DFT (r2SCAN) predicts that Na₃Al₂As₃ (Pmmn, no. 59) has a volume per atom of 22.2 Å³ per atom.